Computed values

Compound; Symmetry; Method; Remark; Result
K₃CsFr₂Br₆; C2/m, #12; PET-MAD-S 1.6 (machine-learned potential); -; "arithmetic mean of the Voigt and Reuss shear moduli 6.37 GPa; E_Hill 16.17 GPa; ω_max(Γ) of the simulation cell 113.2 cm^-1; alloy formation enthalpy from the R-3m parent compounds FrKBr₂ and CsKBr₂ -3.763 meV atom⁻¹; νH 0.269; longitudinal sound speed in the polycrystalline material 2.319 km s⁻¹"
AlNb₂TiC₂; P6₃/mmc, #194; PET-MAD-S 1.6 (machine-learned potential); -; "arithmetic mean of the Voigt and Reuss shear moduli 136.2 GPa; E_Hill 328.6 GPa; single-crystal elastic constant C11 366.1 GPa; single-crystal elastic constant C12 98.79 GPa; single-crystal elastic constant C13 113.8 GPa; single-crystal elastic constant C33 297.1 GPa"
AlAgCo₂; P3m1, #156; EAM (force field); -; "arithmetic mean of the Voigt and Reuss shear moduli 45.35 GPa; E_Hill 121.9 GPa; single-crystal elastic constant C11 197.5 GPa; single-crystal elastic constant C12 110.6 GPa; single-crystal elastic constant C13 88.87 GPa; single-crystal elastic constant C33 201.5 GPa"
InRbF₂Cl₂; P4/mmm, #123; PET-MAD-S 1.6 (machine-learned potential); -; "arithmetic mean of the Voigt and Reuss shear moduli 20.71 GPa; E_Hill 53.82 GPa; single-crystal elastic constant C11 120.2 GPa; single-crystal elastic constant C12 13.49 GPa; single-crystal elastic constant C13 18.87 GPa; single-crystal elastic constant C33 69.72 GPa"
CdHg3SeTe3; R3m; N12; -; "arithmetic mean of the Voigt and Reuss shear moduli 14.12 GPa; E_Hill 37.80 GPa; single-crystal elastic constant C11 61.56 GPa; single-crystal elastic constant C12 29.02 GPa; single-crystal elastic constant C13 25.75 GPa; single-crystal elastic constant C33 67.09 GPa"
Al₂Ga₂P₃Sb; Amm2, #38; GFN1-xTB (tight binding); -; "arithmetic mean of the Voigt and Reuss shear moduli 33.41 GPa; E_Hill 86.25 GPa; νH 0.291; Vickers hardness (empirical model) 5.045 GPa; longitudinal sound speed in the polycrystalline material 5.531 km s⁻¹; polycrystalline shear wave velocity 3.004 km s⁻¹"
RhRu; P-6m2, #187; PET-OMAD-S (machine-learned potential); -; "arithmetic mean of the Voigt and Reuss shear moduli 160.4 GPa; E_Hill 410.5 GPa; single-crystal elastic constant C11 531.8 GPa; single-crystal elastic constant C12 180.1 GPa; single-crystal elastic constant C13 200.9 GPa; single-crystal elastic constant C33 567.9 GPa"
K₂Cs₂OI₂; I4/mmm, #139; DFT-PBEsol; -; "arithmetic mean of the Voigt and Reuss shear moduli 5.11 GPa; E_Hill 13.53 GPa; single-crystal elastic constant C11 27.42 GPa; single-crystal elastic constant C12 11.59 GPa; single-crystal elastic constant C13 4.52 GPa"
ScSeF; Cmcm; PET-MAD-S 1.6 (machine-learned potential); -; "arithmetic mean of the Voigt and Reuss shear moduli 37.52 GPa; E_Hill 94.86 GPa; ω_max(Γ) of the simulation cell 520.6 cm^-1; νH 0.264; longitudinal sound speed in the polycrystalline material 5.212 km s⁻¹; polycrystalline shear wave velocity 2.951 km s⁻¹"
hafnium titanate; I4₁/amd, #141; DFT (r2SCAN); -; "arithmetic mean of the Voigt and Reuss shear moduli 48.64 GPa; E_Hill 135.7 GPa; single-crystal elastic constant C11 353.4 GPa; single-crystal elastic constant C12 137.3 GPa; single-crystal elastic constant C13 141.2 GPa; single-crystal elastic constant C33 387.0 GPa"
InGaAsN; P3m1, #156; DFT-PBEsol; -; "arithmetic mean of the Voigt and Reuss shear moduli 29.98 GPa; E_Hill 80.17 GPa; single-crystal elastic constant C11 113.0 GPa; single-crystal elastic constant C12 59.43 GPa; single-crystal elastic constant C13 55.69 GPa; single-crystal elastic constant C33 184.0 GPa"
Pb₅Se₄Te; R-3m, #166; GFN1-xTB (tight binding); -; "arithmetic mean of the Voigt and Reuss shear moduli 49.16 GPa; E_Hill 126.2 GPa; single-crystal elastic constant C11 164.3 GPa; single-crystal elastic constant C12 42.45 GPa; single-crystal elastic constant C13 85.11 GPa; single-crystal elastic constant C33 122.3 GPa"
AuSrSi; I-4m2, #119; PET-MAD-S 1.6 (machine-learned potential); -; "arithmetic mean of the Voigt and Reuss shear moduli 29.29 GPa; E_Hill 75.82 GPa; single-crystal elastic constant C11 99.92 GPa; single-crystal elastic constant C12 25.32 GPa; single-crystal elastic constant C13 49.68 GPa; single-crystal elastic constant C33 113.3 GPa"
V2IrC; R3m; PET-OMat-S (machine-learned potential); -; "arithmetic mean of the Voigt and Reuss shear moduli 136.0 GPa; E_Hill 347.5 GPa; single-crystal elastic constant C11 453.6 GPa; single-crystal elastic constant C12 136.3 GPa; single-crystal elastic constant C13 168.7 GPa; single-crystal elastic constant C33 495.6 GPa"
RhCo3Zn4; P4/mmm; PET-OMat-S (machine-learned potential); -; "arithmetic mean of the Voigt and Reuss shear moduli 55.46 GPa; E_Hill 148.3 GPa; single-crystal elastic constant C11 266.6 GPa; single-crystal elastic constant C12 47.38 GPa; single-crystal elastic constant C13 140.4 GPa; single-crystal elastic constant C33 181.0 GPa"
InSnRbBr₆; P312, #149; DFT-PBEsol; -; "arithmetic mean of the Voigt and Reuss shear moduli 3.16 GPa; E_Hill 8.65 GPa; single-crystal elastic constant C11 21.27 GPa; single-crystal elastic constant C12 15.87 GPa; single-crystal elastic constant C13 8.42 GPa; single-crystal elastic constant C33 8.91 GPa"
GaAgCa₂; P4/mmm, #123; PET-OMat-S (machine-learned potential); -; "arithmetic mean of the Voigt and Reuss shear moduli 18.95 GPa; E_Hill 48.88 GPa; single-crystal elastic constant C11 76.13 GPa; single-crystal elastic constant C12 21.48 GPa; single-crystal elastic constant C13 14.25 GPa; single-crystal elastic constant C33 97.19 GPa"
B₆P₂AsSb₃; P3m1, #156; SevenNet-l3i5 (machine-learned potential); -; "arithmetic mean of the Voigt and Reuss shear moduli 66.37 GPa; E_Hill 165.6 GPa; single-crystal elastic constant C11 190.7 GPa; single-crystal elastic constant C12 63.51 GPa; single-crystal elastic constant C13 59.31 GPa; single-crystal elastic constant C33 242.7 GPa"
CoIrGeSi; Pmn2₁, #31; PET-OMat-S (machine-learned potential); doubtful: it relaxed to a cell whose proportions differ from the given one's by over 8%; "arithmetic mean of the Voigt and Reuss shear moduli 66.50 GPa; E_Hill 176.8 GPa; νH 0.329; longitudinal sound speed in the polycrystalline material 5.020 km s⁻¹; polycrystalline shear wave velocity 2.533 km s⁻¹; Debye temperature from elastic constants 350.0 K"
GaAl₃P₂Sb₂; C2, #5; PET-OMAD-S+D3(BJ) (machine-learned potential); -; "arithmetic mean of the Voigt and Reuss shear moduli 35.27 GPa; E_Hill 90.47 GPa; ω_max(Γ) of the simulation cell 437.0 cm^-1; alloy formation enthalpy from the I-42d parent compounds Al₂PSb and Ga₂PSb 3.452 meV atom⁻¹; νH 0.283; Vickers hardness (empirical model) 5.325 GPa"
SnHfSe; P4/nmm, #129; PET-OMAD-S (machine-learned potential); -; "arithmetic mean of the Voigt and Reuss shear moduli 50.70 GPa; E_Hill 131.0 GPa; single-crystal elastic constant C11 162.7 GPa; single-crystal elastic constant C12 95.26 GPa; single-crystal elastic constant C13 54.25 GPa; single-crystal elastic constant C33 209.3 GPa"
Ti2Co3Cu; R-3m; SevenNet-l3i5 (machine-learned potential); -; "arithmetic mean of the Voigt and Reuss shear moduli 55.52 GPa; E_Hill 151.5 GPa; single-crystal elastic constant C11 282.3 GPa; single-crystal elastic constant C12 146.5 GPa; single-crystal elastic constant C13 139.1 GPa; single-crystal elastic constant C33 266.8 GPa"
TlK₂NaBr₄; Cmmm, #65; MACE-MPA-0 (machine-learned potential); -; "arithmetic mean of the Voigt and Reuss shear moduli 7.59 GPa; E_Hill 19.74 GPa; ω_max(Γ) of the simulation cell 136.6 cm^-1; alloy formation enthalpy from the Cmmm parent compounds NaTl₃Br₄ and NaK₃Br₄ -6.468 meV atom⁻¹; νH 0.300; longitudinal sound speed in the polycrystalline material 2.692 km s⁻¹"
MgPtH4; Immm; SevenNet-0 (machine-learned potential); doubtful: it relaxed to a cell whose proportions differ from the given one's by over 8%; "arithmetic mean of the Voigt and Reuss shear moduli 13.63 GPa; E_Hill 36.18 GPa; νH 0.327; longitudinal sound speed in the polycrystalline material 3.120 km s⁻¹; polycrystalline shear wave velocity 1.580 km s⁻¹; Debye temperature from elastic constants 234.8 K"